Simulation summary

When the reaction Ru(acac)2(CO)2* + H* → Ru(acac)(CO)2* + Hacac* on Al-terminated RuAl(100) (Hacac: acetylacetone (enol), acac: acetylacetonate) is calculated with RPBE//rev-vdW-DF2 (remark: this method puts whole depositions too far uphill), the reaction energy with each species adsorbed separately is -1.52 eV. We ran LDA on Hf₀.₅Zr₀.₅O₂ in the antipolar orthorhombic phase, space group Pbca (No. 61) (in-plane cell vectors of the polar phase's (101) plane scaled by +3% biaxial strain, own orientation of lowest energy, one special quasi-random Hf₁₆Zr₁₆O₆₄ cell) (remark: not checked against measurements) and found that its shortest lattice parameter of the pseudocubic cell is 5.060 Å, its middle pseudocubic lattice parameter is 5.101 Å and its pseudocubic long-axis length is 5.147 Å. We ran optB86b-vdW on r2SCAN geometries on Cr migration by the vacancy mechanism in Ti2N (space group P42/mnm) (on Ti's site, paired with a vacancy of Ti) (remark: the same calculation in r2SCAN missed its lab check) and found that its activation energy of diffusion at a fixed vacancy concentration is 2.35 eV. We ran r2SCAN-D4//ωB97X-D3(BJ) on the gas-phase protolysis ReCl5 + (CH3)2NNH2 → Re(CH3N(CH3)NH)Cl4 + HCl (remark: the same calculation in ωB97M-V missed its lab check on activation energies; strong spin-orbit coupling is left out) and found that its enthalpic barrier at 298 K from infinitely separated reactants along the triplet reaction path is -71.6 kJ mol⁻¹.